Calculated properties

Hf1 Mg1 N2 [I41/amd, no. 141] | HSE06 | E_form: -1.54 eV atom⁻¹
Bi4 Ca1 Mg5 [P-3m1, no. 164] | PBEsol (remark: without LO-TO splitting) | maximum zone-center phonon frequency (no LO-TO splitting): 233 1/cm